First-principles data

At the harmonic transition-state theory on RPBE//rev-vdW-DF2 level, the reaction Ti(NH)Br3* → Ti(NH)Br2* + Br* on N/Ti-terminated TiN(100) shows a log₁₀ of the forward rate constant k_f (s⁻¹) at 200 °C of 6.8, a log₁₀ of the forward rate constant k_f (s⁻¹) at 300 °C of 7.9, a log₁₀ of the forward rate constant k_f (s⁻¹) at 400 °C of 8.6 and a log10 of the site-normalized backward rate constant in s⁻¹ at unit coverages, 300 °C of 8.4. At the harmonic transition-state theory on optB88-vdW//rev-vdW-DF2 level, the reaction C2H6* → 2 CH3* on Si/Ti-terminated C54-TiSi2(131) (axes a < b < c) (remark: the same calculation in rev-vdW-DF2 missed its lab check on barriers) shows a log₁₀ of the forward rate constant k_f (s⁻¹) at 200 °C of -10.1, a log₁₀ of the forward rate constant k_f (s⁻¹) at 300 °C of -6.2, a log₁₀ of the forward rate constant k_f (s⁻¹) at 400 °C of -3.5, a log10 of the site-normalized backward rate constant in s⁻¹ at unit coverages, 300 °C of -5.0 and a log10 of the reactive sticking probability at 300 °C of -16.1. According to harmonic transition-state theory on r2SCAN+rVV10//rev-vdW-DF2, the reaction Mo(C6H6)(CO)3* → Mo(cyclo[CCHCHCHCHCH])(CO)3* + H* on Mo(110) precovered with 11.4 O per nm² (lateral cell area: 1.75 nm²) (remark: the same calculation in rev-vdW-DF2 missed its lab check on clean surfaces' barriers; the layer rearranges into a higher form than its reference, and a lower one may exist; the layer has a lower arrangement that the search missed) has a log₁₀ of the forward rate constant k_f (s⁻¹) at 200 °C of -6.4, a log₁₀ of the forward rate constant k_f (s⁻¹) at 300 °C of -2.9 and a log₁₀ of the forward rate constant k_f (s⁻¹) at 400 °C of -0.5. According to harmonic transition-state theory on RPBE//rev-vdW-DF2, CH3CC* → CH2CC* + H* on Al/Co-terminated CoAl(110) has a log₁₀ of the forward rate constant k_f (s⁻¹) at 200 °C of 1.6, a log₁₀ of the forward rate constant k_f (s⁻¹) at 300 °C of 3.5, a log₁₀ of the forward rate constant k_f (s⁻¹) at 400 °C of 4.8 and a log10 of the site-normalized backward rate constant in s⁻¹ at unit coverages, 300 °C of 3.9. At the harmonic transition-state theory on optB88-vdW//rev-vdW-DF2 level, the reaction CoCl2* + H* → CoCl* + HCl* on Co/Si-terminated CoSi2(110) (remark: the same calculation in rev-vdW-DF2 missed its lab check on barriers) shows a common logarithm of the rate constant of the forward reaction in s⁻¹ per site, at 200 °C and unit coverages of -2.3, a common logarithm of the rate constant of the forward reaction in s⁻¹ per site, at 300 °C and unit coverages of 0.8, a common logarithm of the rate constant of the forward reaction in s⁻¹ per site, at 400 °C and unit coverages of 3.0 and a log10 of the site-normalized backward rate constant in s⁻¹ at unit coverages, 300 °C of 2.1. According to harmonic transition-state theory on RPBE//rev-vdW-DF2, H loss from cyclo[CCH(O)CH2CH2CCHCH2CH]* to the surface, giving cyclo[CCH(O)CH2CH2CCHCHCH]* + H*, on Rh(111) has a log₁₀ of the forward rate constant k_f (s⁻¹) at 200 °C of 7.7, a log₁₀ of the forward rate constant k_f (s⁻¹) at 300 °C of 8.6, a log₁₀ of the forward rate constant k_f (s⁻¹) at 400 °C of 9.3 and a log10 of the site-normalized backward rate constant in s⁻¹ at unit coverages, 300 °C of 2.6. According to harmonic transition-state theory on optB88-vdW//rev-vdW-DF2, CH3C(O)CHC(CH2)O dissociation into CH3C(CH)O and CH2CO on the Si-terminated (011) surface of MnP-type RhSi (lattice axes b < a < c) (remark: the same calculation in rev-vdW-DF2 missed its lab check on barriers) has a log₁₀ of the forward rate constant k_f (s⁻¹) at 200 °C of -1.3, a log₁₀ of the forward rate constant k_f (s⁻¹) at 300 °C of 1.2, a log₁₀ of the forward rate constant k_f (s⁻¹) at 400 °C of 2.9 and a log10 of the site-normalized backward rate constant in s⁻¹ at unit coverages, 300 °C of 6.0. At the harmonic transition-state theory on optB88-vdW//rev-vdW-DF2 level, the reaction Ta(N(CH3)2)3(NH3)* → Ta(N(CH3)2)3* + NH3* on N-terminated ε-TaN(10-11) (remark: the same calculation in rev-vdW-DF2 missed its lab check on barriers) shows a log₁₀ of the forward rate constant k_f (s⁻¹) at 200 °C of 8.1, a log₁₀ of the forward rate constant k_f (s⁻¹) at 300 °C of 9.1, a log₁₀ of the forward rate constant k_f (s⁻¹) at 400 °C of 9.9 and a log10 of the site-normalized backward rate constant in s⁻¹ at unit coverages, 300 °C of -1.9.